First-principles data

the gas-phase dissociation Sn(SiMe3)Cl3⁻ → SnCl3 + SiMe3⁻ was studied in ωB97M-V//ωB97X-D3(BJ) (remark: not checked against measurements), where its dissociation energy at 0 K equals 3.82 eV. Mg migration by the vacancy mechanism in hexagonal La2O3 (P-3m1) (path: the lowest for long-range travel within one plane, on La's site, paired with a vacancy of La, charge -4) was studied in r2SCAN meta-GGA (remark: the pair may not be bound; a rival form or path lies close; not checked against measurements), where its migration volume (positive if pressure raises the barrier) equals 4.7 Å³, its slope of the migration barrier with tensile biaxial strain in the (001) plane equals 110 meV/%, its slope of the migration barrier with tensile strain under uniaxial stress along [100] (minimum over orientations) equals -10 meV/% and its slope of the migration barrier with tensile strain under uniaxial stress along [100] (maximum over orientations) equals 51 meV/%. Within ωB97M-V//ωB97X-D3(BJ), BiCl⁺ → Cl⁺ + Bi (gas phase) (remark: not checked against measurements) is found to have a dissociation energy at 0 K of 7.94 eV. A surface Si atom (bonded to 3 Si, and to Si of the adsorbate; 0.4 Å below the adsorbate-free surface's top heavy atom) beside reacted SiH2I2 (split into H2ISi (on Si) and I (on Si)) on bare Si(100), with buckled dimers (p(2×2)) (coverage 0.85 per nm²) was studied in HSE06 ΔSCF on r2SCAN+rVV10 geometries (remark: its lab check passed, but had no case like this; other products may be lower), where its core-level Si 2p3/2 binding energy (from the vacuum level of the adsorbate-free surface, calibrated to one measured line) equals 104.72 eV and its core-level Si 2p3/2 binding-energy shift (relative to the substrate's own line) equals 0.42 eV. a neutral K atom interacting with a neutral Cr atom in vacuum (lowest-energy state found, classical scattering from the repulsive branch, K incident on Cr at rest, as a function of laboratory energy) was studied in scalar-relativistic r2SCAN (remark: not checked against measurements), where its nuclear stopping cross section (at 175 eV) equals 281 eV Å², its nuclear stopping cross section (at 526 eV) equals 483 eV Å², its nuclear stopping cross section (at 1752 eV) equals 823 eV Å² and its nuclear stopping cross section (at 5256 eV) equals 1150 eV Å². An O atom (bonded to 2 Ga and 1 Zn; 2.52 Å from the defect) at an O vacancy holding one H (charge -1; as H on metal; the missing O was bonded to 2 Ga and 2 Zn; nearest metals Zn at 2.0 Å, Ga at 2.0 Å, Zn at 2.0 Å, Ga at 2.4 Å and Zn at 3.3 Å) in InGaZnO4 with an amorphous structure was studied in HSE06 on r2SCAN geometries (remark: such values missed their lab check; a learned potential made the glass; metals trap two of the electrons, and in HSE06 such forms are almost never as stable as charge +1), where its quadrupole coupling C_Q of ¹⁷O equals 3.61 MHz. A substitutional Sn impurity at the P site in zinc-blende InP (F-43m) (1E20 defects/cc, defect charge -1, free-carrier scattering off) was studied in PBEsol (partly with r2SCAN force constants) + T-matrix and Boltzmann transport (remark: the same calculation in r2SCAN missed its lab check on dopants that give free carriers; the defect's scattering is probably a little low), where its reduction of the lattice thermal conductivity at 300 K equals 59 % and its added thermal resistivity at 300 K equals 28 m K/kW. Within r2SCAN+rVV10, wurtzite AlN with 8.33% Lu on the cation sublattice ((0001) epitaxial film, -1% biaxial strain, alloy modeled by one Al44Lu4N48 SQS) is found to have a mean Bader charge of Al of 2.50 e, a mean Bader charge of Lu of 1.92 e and a mean Bader charge of N of -2.45 e. A Cu interstitial in B-O5Ta2 was studied in HSE06 hybrid DFT (remark: a lower state may be missing; less sure for a partly filled d or f shell; the host's gap is unsure; this method missed its lab check), where its transition level above valence band (+3/+2) equals 0.93 eV, its transition level below conduction band (+3/+2) equals 3.83 eV, its transition level above valence band (+2/+1) equals 2.62 eV and its transition level below conduction band (+2/+1) equals 2.14 eV. Within rev-vdW-DF2, CH3CHI(a) → CH3CH(a) + I(a) on the Cu(111) facet (remark: not checked against measurements) is found to have a reaction energy (each species adsorbed separately) of -0.70 eV. an interstitial O2 molecule in a-InGaO with In:Ga = 1:2 (at the edge of a void, settling at charge 0 as a triplet O2 molecule attached by a 2.48 Å O–In bond, the remaining O having zero metal coordination) was studied in DD-PBE0 (remark: a learned potential made the glass; not checked against measurements, and a related check on crystals missed; one site in one model), where its effective correlation energy U equals 0.09 eV. Within DFT (PBEsol), a cluster of 2 iridium atoms on the molybdenum (110) surface with half a monolayer of oxygen ordered (2×1) in threefold hollow sites (putative global minimum, including any reaction with the surface) (remark: the same calculation in r2SCAN+rVV10 missed its lab check; it reacts with the surface, and a lower structure may well be missing) is found to have a binding energy per atom against isolated adatoms (positive if bound) of 0.65 eV, an energy per atom relative to the bulk metal of 1.10 eV and a binding energy per atom against free atoms (positive if bound) of 7.28 eV. the gas-phase reaction HfI4 + C6H5OH → Hf(OC6H5)I3 + HI (second reactant: a molecular model of a phenolic hydroxyl; surface modeled: an oxidised carbon mask, or a resist) was studied in ωB97X-D3(BJ), where its Hf-O distance (new bond in the first product) equals 1.88 Å, its Hf-O Mayer bond order (new bond in the first product) equals 1.14, its Hirshfeld charge on the Hf in the first product equals 0.53 e, its H-I distance (new bond in the second product) equals 1.61 Å and its H-I Mayer bond order (new bond in the second product) equals 0.99. Within rev-vdW-DF2 with HSE06 band edges, Re on Si's site in α-quartz SiO2 (P3221) (with the pure elements as reservoirs) (remark: not checked against measurements) is found to have a formation energy with Fermi level in mid gap of 7.53 eV and a most stable charge with Fermi level in mid gap of 0.00 e. Within rev-vdW-DF2, an ordered monolayer of the sulfonic acid C6H6O3S (R-SO3H → RSO3* + H*, R = phenyl, H* on a surface anion) on clean anatase TiO2(101) surface (coverage 2.58 molecules nm⁻², 1 per surface cell) (remark: this kind of calculation missed its lab check) is found to have a monolayer thickness (from the uncoated surface's top atom to the molecules', not counting H) of 5.5 Å. PdSi (Pnma) (0.2 at% Pd above stoichiometry) was studied in r2SCAN + dilute-defect thermodynamics (remark: this method missed its lab check on diffusion in compounds; a lower path may exist), where its effective activation energy at 300 °C of diffusion by the Pd vacancy, formation plus migration (along a) equals 3.91 eV, its effective activation energy at 300 °C of diffusion by the Pd antisite-vacancy pair, formation plus migration (along a) equals 1.35 eV, its effective activation energy at 300 °C of diffusion by the Si antisite-vacancy pair, formation plus migration (along a) equals 6.68 eV, its effective activation energy at 300 °C of diffusion by the divacancy, formation plus migration (along a) equals 2.43 eV and its effective activation energy at 300 °C of diffusion by the Si interstitial, formation plus migration (along a) equals 4.33 eV. the gas-phase ion-pair formation e⁻ + MgH(iPr) → Mg(iPr)⁺ + H⁻ + e⁻ was studied in PBE0-D3(BJ)//ωB97X-D3(BJ) (remark: not checked against measurements), where its thermochemical threshold energy at 0 K equals 8.46 eV. the gas-phase dissociative ionization e⁻ + Al(O2CH)3 → Al(O2CH)2⁺ + O2CH + 2 e⁻ was studied in r2SCAN-D4//ωB97X-D3(BJ) (remark: not checked against measurements), where its thermochemical threshold energy at 0 K equals 11.89 eV. Within r2SCAN-D4//ωB97X-D3(BJ), the gas-phase DEA reaction AlF2Cl + e⁻ → AlFCl⁻ + F (remark: not checked against measurements) is found to have a thermochemical threshold energy at 0 K of 4.52 eV. Al on Ta's site in amorphous Ta4N (mean over sites) was studied in RPBE on r2SCAN geometries (remark: not checked against measurements; a learned potential made the glass), where its substitution energy (against bulk Al and bulk Ta) equals 0.13 eV. Within CCSD(T)//ωB97X-D3(BJ), gaseous GeH2Ph (name: dihydrido(phenyl)germanium) (remark: not checked against measurements) is found to have a vertical ionization energy of 7.55 eV, an adiabatic ionization energy of 6.83 eV, a vertical electron affinity of 1.18 eV, an adiabatic electron affinity of 1.76 eV and an anion vertical detachment energy of 2.27 eV. Within r2SCAN molecular dynamics, a primary O recoil in HfO2 (monoclinic baddeleyite structure, axes a < b < c, β = 99°, bonded to 4 Hf, 192-atom cell at 0 K, kicked along [-1 0.34 0.28], 20° from pointing at a bonded neighbour, on a line that passes 0.7 Å from the Hf atom 2.0 Å ahead) (remark: the pseudopotentials are a few % off in the closest collision) is found to have a greatest kinetic energy of any other atom (after a recoil of 27.1 eV) of 3.9 eV and a greatest kinetic energy of any other atom (after a recoil of 29.7 eV) of 4.3 eV. Within DLPNO-CCSD(T)/CBS//B3LYP-D4 plus ωB97M-V/SMD solvation, the hydrolysis of the Ge–H bond of Ge(OH)3-H in water (microsolvated by 3 additional waters, in pure water, associative channel) (remark: this method missed its lab check) is found to have a Gibbs energy of the reactant complex relative to the separated reactants (25 °C) of 15.9 kJ/mol, a Gibbs energy of the intermediate relative to the separated reactants (adduct, 25 °C) of 99.6 kJ/mol, a Gibbs energy of the second transition state relative to the separated reactants (Ge-H breaks and H transfer, 25 °C) of 160.9 kJ/mol and a Gibbs energy of the product complex relative to the separated reactants (25 °C) of 2.5 kJ/mol. A substitutional Ge impurity at the Mo site in 2H-MoSe2 (μi = μi(pure element) for every species) was studied in r2SCAN+rVV10 with HSE06 band edges (remark: not checked against measurements), where its formation energy with Fermi level in mid gap equals 4.29 eV and its most stable charge with Fermi level in mid gap equals -1 e. Within LC-ωPBE-D3(BJ)/SMD//B3LYP-D4, the aqueous GeCl3-OGeH3 + HF2⁻ reaction (Ge–O cleavage, GeO2 cluster model) (extra explicit waters: 3, etchant: 1 M, mechanism: associative) (remark: this method missed its lab check; no saddle was found, so a constrained structure stands in for it) is found to have a Gibbs energy of the first transition state relative to the separated reactants (Ge-F forms, 25 °C) of 40.5 kJ/mol. Within LAK on r2SCAN geometries, an In atom (bonded to 5 O; to 6 O without the defect; 3.22 Å from the defect) at interstitial H (charge -1; as H on metal; nearest metals In at 1.8 Å, In at 1.9 Å, Ga at 3.1 Å, In at 3.2 Å and In at 3.4 Å) in non-crystalline In-Ga oxide of metal composition In:Ga = 3:1 (remark: such values missed their lab check, which had only other elements; a learned potential made the glass; usually not the lowest form at this charge; includes a lasting rearrangement of the glass; the sign means little, as η is near 1) is found to have a quadrupole coupling C_Q of ¹¹⁵In of -165 MHz. A Cl atom (bonded to Si; accepting 2 H bonds from O; one of 2 alike) of intact adsorbed SiH2Cl2 on α-Al2O3 (0001) (hydroxylated, bridging OH: 15.3 nm⁻²) (coverage 0.73 × 10¹⁴ cm⁻²) was studied in PBEsol ΔSCF on r2SCAN+rVV10 geometries (remark: its lab check passed, but had no case like this; a bond of the surface opens), where its core-level Cl 2p3/2 binding energy (from the vacuum level of the adsorbate-free surface, calibrated to one measured line) equals 202.88 eV. An In atom (bonded to 5 O at 2.06 to 2.35 Å) in amorphous InGaZnO_x (In/Ga/Zn molar ratio 5/1/3) (quenched sample no. 4, free of defects) was studied in r2SCAN with semicore states (remark: such values missed their lab check, which had only other elements; a learned potential made the glass), where its quadrupole coupling C_Q of ¹¹⁵In equals 162 MHz. the second transition state for cleavage of the Si-N bond in the silicon nitride cluster model Si(NH2)2(OH)-NH2 by aqueous OH⁻ (3 further explicit waters, etchant at 1 mol/L, associative path; at this point: H transfer) was studied in ωB97M-V/SMD//B3LYP-D4, where its Si-N Wiberg bond order (bond to the leaving group) equals 0.57, its intrinsic atomic orbital charge on the central Si equals 1.75 e and its intrinsic atomic orbital charge on the leaving N equals -0.88 e. bond cleavage in gaseous Mo(CF3)F5⁻ yielding Mo(CF3)F4⁻ and a neutral F atom was studied in ωB97M-V//ωB97X-D3(BJ) (remark: not checked against measurements), where its dissociation energy at 0 K equals 3.97 eV. Within r2SCAN meta-GGA, a freestanding 0.6 nm (001) film of PtSi (Pnma) (8 atomic layers thick, terminated on each side by Si 0.66 Å above the next Pt plane before relaxation, current in the [100] direction at 300 K) (remark: not checked against measurements) is found to have a ballistic conductance per width of 3.59 G₀/nm, a ballistic conductance per cross-sectional area of 0.467 ×10¹⁵ S/m², a ratio to the bulk's ballistic conductance per area of 1.02 and a ratio to the bulk's conductivity (at the same constant relaxation time) of 0.522. the reaction Ni(CO)4* → Ni(CO)3* + CO* on Al/Ni-terminated NiAl(110) precovered with 2.1 C2H5 per nm² (simulation cell of 0.94 nm² in the surface plane) was studied in r2SCAN+rVV10//rev-vdW-DF2 (remark: the same calculation in rev-vdW-DF2 missed its lab check on clean surfaces' barriers; an adsorbed state may be short-lived; no saddle was found on the path), where its energy of the proposed path's top above the adsorbed reactant equals 0.01 eV.